DD-PBE0 on HSE06 geometries gives Li replacing Ga in wurtzite gallium mononitride (charge 0, spin 1, about Cs symmetry, nucleus: Ga with 4 N at 1.94 to 1.95 Å, 3.54 Å from the atom with the most spin) a C$_Q$(⁶⁹Ga) of -1.69 MHz and a ∫(ρ↑ − ρ↓) dV over the atom's Voronoi cell of -0.002 electrons.